First-principles data

GaAg [P-6m2]
functional: PBE+D3(BJ)
c-axis resistivity–mean free path product: 10.52 10⁻¹⁶ Ω m²